Simulation summary

LAK with a full core hole on r2SCAN geometries gives an O atom (neighbours Ga at 1.96 Å (which has 5 O), In at 2.16 Å (6 O), In at 2.21 Å (6 O), In at 2.26 Å (5 O)) in amorphous InGaZnO4 (cooled at 3 K/ps) (defect-free, quenched sample 6, 1 eV broadening, energy scale calibrated to ZnO's measured peak) (remark: such values missed their lab check; a learned potential made the glass) an onset of the O K-edge absorption (where the cross-section reaches 0.25 Mb) of 532.06 eV, a centroid of the O K-edge absorption (over 528 to 548 eV) of 538.46 eV, a peak energy of the O K-edge absorption (1st of 3 peaks) of 533.8 eV, a peak energy of the O K-edge absorption (2nd of 3 peaks) of 537.2 eV and a peak energy of the O K-edge absorption (3rd of 3 peaks) of 539.4 eV.